Na2FBr (R-3m, rhombohedral), neutral Na interstitial (Na_i), supercell size: 52 atoms, reference: pure elements by GGA-PBEsol -> formation energy E_f 1.83 eV
In3GaSe4 (P3m1, trigonal), neutral antisite Ga on the Se sublattice (Ga_Se) (site 2 of 4), supercell size: 32 atoms, reference: pure elements by rev-vdW-DF2 (remark: doubtful) -> formation energy E_f 2.58 eV
LaFe4P12 (Im-3, cubic), neutral antisite P on the Fe sublattice (P_Fe), supercell size: 34 atoms, reference: pure elements by MACE-MPA-0 (machine-learned potential) -> formation energy E_f 2.43 eV
K2Sb2ZrS6 (P-3, trigonal), neutral antisite S on the Sb sublattice (S_Sb), supercell size: 33 atoms, reference: pure elements by r²SCAN (remark: doubtful: it includes the strain energy of another functional's geometry) -> formation energy E_f 2.26 eV
MgCaZnO3 (P3m1, trigonal), neutral O-site vacancy (V_O) (next to 3 Mg and 1 Zn), supercell size: 24 atoms, reference: pure elements by PW91 -> formation energy E_f 5.36 eV
Ge5SiN8 (I-4, tetragonal), neutral interstitial O atom (O_i), supercell size: 28 atoms, reference: pure elements by LDA (remark: doubtful: it includes the strain energy of another functional's geometry) -> formation energy E_f 0.43 eV
Zn2STe (P3m1, trigonal), neutral Te-site vacancy (V_Te) (site 3 of 3), supercell size: 36 atoms, reference: pure elements by PET-OMat-S (machine-learned potential) -> formation energy E_f 2.58 eV
CuAl2S4, neutral S-site vacancy (V_S) (next to 3 Cu) in a sheet, supercell size: 28 atoms, reference: pure elements by PBE+D3 (remark: doubtful: it includes the strain energy of another functional's geometry) -> formation energy E_f 0.49 eV
La2NCl3 (Ibam), neutral Cl-on-N antisite, 24-atom cell, from the pure elements by MACE-MPA-0 (machine-learned potential) -> formation energy E_f 0.93 eV
AuIn2Sb2 (P-1, triclinic), neutral antisite Sb on the Au sublattice (Sb_Au), supercell size: 30 atoms, reference: pure elements by rSCAN (remark: doubtful: it includes the strain energy of another functional's geometry) -> formation energy E_f 1.29 eV
WMoSi4 (C2/m), neutral Mo-on-W antisite, 36-atom cell, from the pure elements by GGA-PBEsol -> formation energy E_f -0.48 eV
V2Mo8Ge3Si3 (C2, monoclinic), neutral Mo-site vacancy (v_Mo) (9-fold site), supercell size: 32 atoms, reference: pure elements by r²SCAN+rVV10 (remark: doubtful: it includes the strain energy of another functional's geometry) -> formation energy E_f 1.72 eV
Mg3ZnO4 (Pm-3m), neutral Mg vacancy, 32-atom cell, from the pure elements by MACE-MPA-0 (machine-learned potential) -> formation energy E_f 6.10 eV
KAuS (Cmcm), neutral Au interstitial, 24-atom cell, from the pure elements by GGA-PBEsol -> formation energy E_f 2.37 eV
TiSn2S3Se3 (P3m1), neutral Se-on-S antisite (site 2 of 3), 36-atom cell, from the pure elements by r²SCAN+rVV10 (remark: doubtful: it includes the strain energy of another functional's geometry) -> formation energy E_f 0.30 eV
CaCdSi2O6 (C2/c, monoclinic), neutral O-site vacancy (V_O) (site 1 of 3), supercell size: 40 atoms, reference: pure elements by GGA-PBEsol -> formation energy E_f 5.92 eV
Sn2GeSiO8 (Cmm2), neutral O vacancy (site 1 of 4), 24-atom cell, from the pure elements by GGA-PBE (remark: doubtful: it includes the strain energy of another functional's geometry) -> formation energy E_f 3.80 eV
Al2S3 (R-3c, rhombohedral), neutral antisite S on the Al sublattice (S_Al), 30-atom host supercell, S-rich regime by LDA (remark: doubtful: it includes the strain energy of another functional's geometry) -> formation energy E_f 1.78 eV
InSb3Se3Te3, neutral antisite Te on the Se sublattice (Te_Se) (site 1 of 3) in a sheet, supercell size: 20 atoms, reference: pure elements by GGA-PBEsol -> formation energy E_f 0.35 eV
Cd5HgS6 (P3m1, trigonal), neutral S-site vacancy (V_S) (site 1 of 6), supercell size: 36 atoms, reference: pure elements by PBE+D3(BJ) (remark: doubtful: it includes the strain energy of another functional's geometry) -> formation energy E_f 2.34 eV
HfZr3O8 (Pmm2), neutral O vacancy (site 6 of 6), 24-atom cell, from the pure elements by LAK (remark: doubtful: it includes the strain energy of another functional's geometry) -> formation energy E_f 6.24 eV
WSSe (P-6m2, hexagonal), neutral Se-site vacancy (V_Se), supercell size: 24 atoms, reference: pure elements by rev-vdW-DF2 -> formation energy E_f 2.72 eV
WMoTe4 (P-6m2, hexagonal), neutral W interstitial (W_i), supercell size: 24 atoms, reference: pure elements by MACE-MPA-0 (machine-learned potential) (remark: doubtful: it includes the strain energy of another functional's geometry) -> formation energy E_f 2.73 eV
Te-I, neutral interstitial F atom (F_i), supercell size: 27 atoms, reference: pure elements by PET-MAD-S 1.6 (machine-learned potential) -> formation energy E_f -1.72 eV
SnMgO2 (P21/m, monoclinic), neutral Sn-site vacancy (V_Sn), supercell size: 32 atoms, reference: pure elements by SevenNet-l3i5+D3(BJ) (machine-learned potential) -> formation energy E_f 3.00 eV
α-quartz GeO2 (P3221, trigonal), neutral O interstitial (O_i), 27-atom host supercell, O-rich regime by SevenNet-0 (machine-learned potential) -> formation energy E_f 2.04 eV
MoSeTe, neutral Te vacancy (site 2 of 2) in a sheet, 36-atom cell, from the pure elements by LDA (remark: doubtful: it includes the strain energy of another functional's geometry) -> formation energy E_f 1.98 eV
Ga3Ge2 (R-3m, rhombohedral), neutral Ga-site vacancy (V_Ga) (next to 6 Ga and 6 Ge), 35-atom host supercell, Ga-rich regime by GGA-PBE -> formation energy E_f 0.09 eV
In3Ga2P3As2 (Imm2, orthorhombic), neutral Ga-site vacancy (V_Ga) (next to 4 P), supercell size: 30 atoms, reference: pure elements by PET-OMat-S (machine-learned potential) -> formation energy E_f 3.91 eV
GeSc2SeTe3 (Imm2, orthorhombic), neutral Se-site vacancy (V_Se), supercell size: 35 atoms, reference: pure elements by PET-OMat-S (machine-learned potential) -> formation energy E_f 2.10 eV
NbWIr2O8 (Cmmm, orthorhombic), neutral O-site vacancy (V_O) (next to 2 Ir and 1 Nb), supercell size: 24 atoms, reference: pure elements by optB88-vdW (remark: doubtful: it includes the strain energy of another functional's geometry) -> formation energy E_f 3.95 eV
GaAlSb2 (P3m1), neutral Ga vacancy, 36-atom cell, from the pure elements by PET-MAD-S 1.6 (machine-learned potential) -> formation energy E_f 2.63 eV